r2SCAN meta-GGA predicts that LiMgOF (P-6m2) has a volumetric mass density of 2.65 g/cm^3, an energy above the convex hull of competing phases of 106 meV per atom and a cohesive energy E$_{c}$ of 4.72 eV atom⁻¹.
r²SCAN+U predicts that Cu$_{13}$O$_{7}$ (P-1) (remark: the magnetic order is undecided) has a net magnetic moment μ of 0.05 Bohr magnetons per atom.
PBEsol against the same mixture relaxed again predicts that orthorhombic CuGeO3 (Pmma) (compare: mixture) has an E(compound) − E(competing-phase mixture) in PBEsol of 83 meV per atom.
PET-MAD, by classical dynamics at 300 K predicts that Ni4GaSi7 (P-43m) (temperature: 1200) has a linear CTE at 300 K (MD, universal potential) of 13.4 10⁻⁶/K.
r2SCAN meta-GGA gives Ba$_{16}$GdSc$_{15}$O$_{40}$ (Pm) a K$_{0}$ of 106 GPa.
r2SCAN meta-GGA predicts that Na$_{2}$ZnNiO$_{4}$(121) (P2/c) has an adsorption energy (E$_{ad}$) of an intact H$_{2}$O molecule with the exchange-correlation functional employed of -0.84 eV.
r2SCAN meta-GGA predicts that half-Heusler TiRhSb (F-43m) has an average volume per atom of 19.0 A^3/atom.
HSE06 hybrid DFT gives LiCuAl2Se4 (I-4) a calculated energy gap of 3.05 eV.